Simulation summary

r2SCAN + one-dimensional multiphonon theory with HSE06 coupling run on silicon, defect pair of a substitutional Au dopant and a substitutional Ga dopant, net spin 1 μB at charge -1 and 0 μB at charge -2 (remark: one charge would lose its carrier to a band; from an extrapolated curve; such values missed their lab check badly, and real capture can be far faster) finished: electron capture cross section by direct multiphonon emission at 300 K for the defect in charge state -1 = 2.5e-20 cm²
DD-r2SCAN + one-dimensional multiphonon theory with HSE06 coupling run on aluminum nitride, Al-on-N antisite defect, net spin 2 μB at charge +2 and 3 μB at charge +1 (remark: other routes probably dominate; such values missed their lab check badly, and real capture can be far faster) finished: electron capture cross section by direct multiphonon emission at 300 K for the defect in charge state +2 = 6.3e-24 cm²
DD-r2SCAN + one-dimensional multiphonon theory with HSE06 coupling run on monoclinic hafnium dioxide in No. 14, defect pair of a substitutional N impurity at the O site and a substitutional N impurity at the O site, on the O site with 3 Hf neighbours at a mean 2.08 Å and the O site with 3 Hf neighbours at a mean 2.08 Å, net spin 1 μB at charge +3 and 2 μB at charge +2, in a metastable form at charge +2 (remark: it has rearranged away from the named sites; the host also self-traps holes; the repulsion is overstated; depends on where the coupling is taken; such values missed their lab check badly, and real capture can be far faster) finished: direct NMP hole capture cross section, 300 K, charge state +2 = 1.6e-22 cm²
HSE06 + one-dimensional multiphonon theory run on 3C-silicon carbide in No. 216, substitutional vanadium impurity at the Si site, net spin 0 μB at charge +1 and 1 μB at charge 0 (remark: other routes probably dominate; such values missed their lab check badly, and real capture can be far faster) finished: electron capture cross section by direct multiphonon emission at 300 K for the defect in charge state +1 = 4.6e-23 cm², electron capture cross section by direct multiphonon emission at 150 K for the defect in charge state +1 = 7.9e-23 cm², electron capture cross section by direct multiphonon emission at 450 K for the defect in charge state +1 = 4.3e-23 cm², direct multiphonon rate coefficient for electron capture at T = 300 K into the defect with initial charge q = +1 = 9.6e-16 cm³/s, apparent activation energy for thermally activated electron capture, from σn(T) near 300 K, capture at charge +1 = -0.01 eV, direct NMP hole capture cross section, 300 K, charge state 0 = 2.1e-23 cm²